Simulation summary

Q: What does r2SCAN give for rhombohedral ordered MgPd₂Sn₀.₅Si₀.₅ (R3̄m)?
A: The energy of formation is -0.64 eV/atom.

Q: What does r2SCAN give for NaLa2Cu2Br2 (P-6m2)?
A: The density is 5.23 g/cm³, the energy above competing phases is 26 meV/atom, the cohesive energy is 3.82 eV/atom and the states at Fermi level is 0.43 per eV per atom.

Task: estimate the r2SCAN+rVV10, from the Fermi surface result for orthorhombic NaTh₂S₆ (Pmm2).
Answer: mean plasma frequency 2.70 eV

Task: estimate the r2SCAN result for Ti2Mo2SnC3 (P3m1).
Answer: energy of formation -0.49 eV/atom

Task: estimate the r2SCAN result for orthorhombic Zn₆Ge₃Se₅S₇ (P222₁).
Answer: density 4.38 g/cm³, energy above competing phases 15 meV/atom and cohesive energy 3.25 eV/atom

Q: What does PBEsol give for CaNi2Si (P63/mmc)?
A: The phonon-limited resistivity at 300 K along the best direction is 8.06 μΩ cm, the ratio of the highest to the lowest resistivity by direction is 5.35, the phonon-limited resistivity at 77 K by Ziman's formula is 1.50 μΩ cm, the rise of the phonon-limited resistivity with temperature at 300 K is 0.37 % per K, the Drude lifetime of the electrons at 300 K is 14.2 fs and the plasma energy in PBEsol is 5.59 eV.

Task: estimate the r2SCAN, of the electrons alone result for ThTi2O6 (C2/m).
Answer: birefringence 0.104 and refractive index 2.249

Task: estimate the linear response in r2SCAN result for Ti2NbN3 (P63/mmc).
Answer: electron-phonon coupling λ 0.56